First-principles data

As$_7$B$_2$Ga$_2$In$_4$N in P1, close pair
functional: SCAN+rVV10
remark: doubtful: it includes the strain energy of another functional's geometry
defect pairing energy (negative when pairing is favourable): -0.078 eV